crystal; symmetry; method; result
BaLuCo4O7; Cc, monoclinic; r2SCAN+U shifted to the HSE06 gap; "RI (long-wavelength limit) 2.09; electronic part of the relative permittivity (εel) 4.36; index of refraction at 589 nm 2.47; long-wavelength refractive-index anisotropy 0.067; birefringence at 589 nm 0.354; lowest photon energy with direct absorption coefficient α_dir ≥ 1 μm⁻¹ 2.10 eV"
Ag2PbMgCl6; R3, rhombohedral; r2SCAN+rVV10 shifted to the HSE06 gap; "RI (long-wavelength limit) 1.92; electronic part of the relative permittivity (εel) 3.70; index of refraction at 589 nm 1.97; long-wavelength refractive-index anisotropy 0.026; birefringence at 589 nm 0.029; reciprocal dispersive power 29"
C12H26Cl4N2O2Pt; P-1, triclinic; r2SCAN+rVV10 shifted to the HSE06 gap; "RI (long-wavelength limit) 1.70; electronic part of the relative permittivity (εel) 2.87; index of refraction at 589 nm 1.73; long-wavelength refractive-index anisotropy 0.062; birefringence at 589 nm 0.078; reciprocal dispersive power 27"
YN; P63/mmc; r2SCAN shifted to the HSE06 gap; "RI (long-wavelength limit) 2.43; electronic part of the relative permittivity (εel) 5.92; index of refraction at 589 nm 2.73; long-wavelength refractive-index anisotropy 0.132; birefringence at 589 nm 0.573; lowest photon energy with direct absorption coefficient α_dir ≥ 1 μm⁻¹ 1.99 eV"
NaCdAsO4; Pnma, orthorhombic; r2SCAN shifted to the HSE06 gap; "RI (long-wavelength limit) 1.73; electronic part of the relative permittivity (εel) 3.00; index of refraction at 589 nm 1.76; long-wavelength refractive-index anisotropy 0.019; birefringence at 589 nm 0.017; reciprocal dispersive power 40"
Cu2SnCl6; R3, rhombohedral; r2SCAN+rVV10 shifted to the HSE06 gap; "RI (long-wavelength limit) 2.08; electronic part of the relative permittivity (εel) 4.33; index of refraction at 589 nm 2.32; long-wavelength refractive-index anisotropy 0.185; birefringence at 589 nm 0.380; lowest photon energy with direct absorption coefficient α_dir ≥ 1 μm⁻¹ 2.28 eV"
Pb5SnBr12; C2/m, monoclinic; r2SCAN+rVV10 shifted to the HSE06 gap; "RI (long-wavelength limit) 2.21; electronic part of the relative permittivity (εel) 4.88; index of refraction at 589 nm 2.32; long-wavelength refractive-index anisotropy 0.083; birefringence at 589 nm 0.093; reciprocal dispersive power 14"
tetragonal LaVO4; I41/amd; r2SCAN shifted to the HSE06 gap; "RI (long-wavelength limit) 2.00; electronic part of the relative permittivity (εel) 4.01; index of refraction at 589 nm 2.05; long-wavelength refractive-index anisotropy 0.163; birefringence at 589 nm 0.177; reciprocal dispersive power 28"
Hf2FeNiBi2; I-42d, tetragonal; r2SCAN shifted to the HSE06 gap; "RI (long-wavelength limit) 4.41; electronic part of the relative permittivity (εel) 19.5; index of refraction at 589 nm 5.38; long-wavelength refractive-index anisotropy 0.040; birefringence at 589 nm 0.362; lowest photon energy with direct absorption coefficient α_dir ≥ 1 μm⁻¹ 1.52 eV"
Tl2SrO4; Pnma, orthorhombic; r2SCAN shifted to the HSE06 gap; "RI (long-wavelength limit) 2.32; electronic part of the relative permittivity (εel) 5.40; index of refraction at 589 nm 2.60; long-wavelength refractive-index anisotropy 0.041; birefringence at 589 nm 0.101; lowest photon energy with direct absorption coefficient α_dir ≥ 1 μm⁻¹ 1.92 eV"
Ag2V2O7; C2/c, monoclinic; r2SCAN shifted to the HSE06 gap; "RI (long-wavelength limit) 2.51; electronic part of the relative permittivity (εel) 6.30; index of refraction at 589 nm 4.33; long-wavelength refractive-index anisotropy 0.941; birefringence at 589 nm 3.784; lowest photon energy with direct absorption coefficient α_dir ≥ 1 μm⁻¹ 2.06 eV"
C16H18Cl2N2OZn; P-1, triclinic; r2SCAN+rVV10 shifted to the HSE06 gap; "RI (long-wavelength limit) 1.78; electronic part of the relative permittivity (εel) 3.17; index of refraction at 589 nm 1.88; long-wavelength refractive-index anisotropy 0.311; birefringence at 589 nm 0.470; lowest photon energy with direct absorption coefficient α_dir ≥ 1 μm⁻¹ 2.68 eV"
CaAu2F8; I422, tetragonal; r2SCAN shifted to the HSE06 gap; "RI (long-wavelength limit) 1.64; electronic part of the relative permittivity (εel) 2.69; index of refraction at 589 nm 1.66; long-wavelength refractive-index anisotropy 0.104; birefringence at 589 nm 0.113; reciprocal dispersive power 41"
Zn2NF; I-42d, tetragonal; r2SCAN shifted to the HSE06 gap; "RI (long-wavelength limit) 2.03; electronic part of the relative permittivity (εel) 4.13; index of refraction at 589 nm 2.17; long-wavelength refractive-index anisotropy 0.011; birefringence at 589 nm 0.058; lowest photon energy with direct absorption coefficient α_dir ≥ 1 μm⁻¹ 2.45 eV"
LiNpS2; I4_1/amd, tetragonal; r2SCAN shifted to the HSE06 gap; "RI (long-wavelength limit) 2.93; electronic part of the relative permittivity (εel) 8.59; index of refraction at 589 nm 2.24; long-wavelength refractive-index anisotropy 0.642; birefringence at 589 nm 1.047; lowest photon energy with direct absorption coefficient α_dir ≥ 1 μm⁻¹ 1.06 eV"
C12H8Hg2I4N6; P-1; r2SCAN+rVV10 shifted to the HSE06 gap; "RI (long-wavelength limit) 2.09; electronic part of the relative permittivity (εel) 4.35; index of refraction at 589 nm 2.37; long-wavelength refractive-index anisotropy 0.362; birefringence at 589 nm 0.421; lowest photon energy with direct absorption coefficient α_dir ≥ 1 μm⁻¹ 2.08 eV"